{"formula": "hydroxylated (1̄11) face of monoclinic-phase ZrO₂ bearing 4.5 bridging OH groups per square nanometer", "case": "surface Zr atom (bonded to 6 O, and to Se of the adsorbate; 1.7 Å below the adsorbate-free surface's top heavy atom) beside reacted H2Se (split into HSe (on Zr) and H (on O)), coverage 0.75 per nm²", "xc": "PBEsol ΔSCF on r2SCAN+rVV10 geometries", "remark": "its lab check passed, but had no case like this; other products may be lower; less sure for a transition metal in a compound", "Zr 3d5/2 chemical shift referenced to the substrate's own Zr 3d5/2 line [eV]": -0.11}
{"formula": "rocksalt MgO", "case": "Fe_Mg defect, charge +1, spin 5/2, about Oh symmetry, nucleus: O with 1 Fe at 2.05 Å and 5 Mg at 2.12 to 2.18 Å, 2.05 Å from the atom with the most spin, mean of 6 alike", "xc": "PBEsol on HSE06 geometries", "¹⁷O isotropic hyperfine coupling constant [MHz]": -9.87, "electron–nuclear dipolar coupling constant T for ¹⁷O (A∥ = A_iso + 2T) [MHz]": -2.35, "quadrupolar coupling constant χ of oxygen-17 [MHz]": -1.44, "N↑ − N↓ in the atom's Voronoi cell [electrons]": 0.142}
{"formula": "(111) facet of BaF₂", "case": "reaction Ba* + 2 F* + pyridine(g) → Ba vacancy + BaF2(py)(g) (py = pyridine) at a top Ba atom (originally bonded to 7 F), 1.48 nm² cell", "xc": "RPBE//r2SCAN+rVV10", "remark": "not checked against measurements", "overall reaction energy per removed atom [eV]": 3.77}
{"formula": "Au-Al compound AuAl₂", "sg": "Fm3̄m", "case": "isolated 0.64 nm thick (110) slab, 3 atomic layers", "xc": "PBEsol on rescaled r2SCAN geometries", "remark": "not checked against measurements", "excess energy with respect to bulk at 0 K [eV atom⁻¹]": 0.470, "(E − E_bulk)/A at 0 K (A the nominal surface area) [J/m²]": 1.33}
{"formula": "atomic N adsorbed on OCH₃-terminated α-cristobalite SiO₂(101) at 4.9 OCH₃ per nm²", "case": "coverage 0.61 per nm²", "xc": "rev-vdW-DF2//r2SCAN+rVV10", "remark": "not checked against measurements; at best metastable, as a reacted form is lower in r2SCAN+rVV10", "adsorption energy, defined as E(adsorbate/surface) − E(surface) − E(free adsorbate) [eV]": -0.09, "adsorption energy referenced to half a gas-phase N₂ molecule [eV]": 5.06}
{"formula": "gaseous Ru(OH)2", "case": "name: dihydroxoruthenium", "xc": "binary-encounter-Bethe (BEB) theory on G0W0 levels//ωB97X-D3(BJ)", "remark": "not checked against measurements", "peak value of the total electron ionisation cross-section Q_ion [Å²]": 10.4, "electron energy E_max at peak ionization cross section [eV]": 84}
{"formula": "surface reaction Si₂H₆* → SiH₃SiH₂* + H* over Rh(211) in the presence of 1.7 adsorbed acac groups per nm²", "case": "1.78 nm² cell, acac: acetylacetonate", "xc": "harmonic transition-state theory on RPBE//rev-vdW-DF2", "remark": "only an estimate, as no saddle converged", "log₁₀(k_−1/s⁻¹), reverse step, per site with θ = 1 for each reacting adsorbate, T = 300 °C": -20.5, "log10 of the unblocked reaction probability per gas-surface encounter at 300 °C (no blocking by the layer)": -24.5}
{"formula": "a-InGaZnO (In:Ga:Zn = 2:1:3)", "case": "O atom (bonded to 1 In, 1 Ga and 1 Zn; 3.01 Å from the defect) at an O vacancy holding one H (charge +1; as H on metal; the missing O was bonded to 1 Ga and 2 Zn; nearest metals Ga at 1.8 Å, Zn at 1.9 Å, Zn at 2.1 Å, Zn at 2.9 Å and Ga at 3.3 Å)", "xc": "HSE06 on r2SCAN geometries", "remark": "such values missed their lab check; a learned potential made the glass", "C_Q(¹⁷O) [MHz]": 3.18}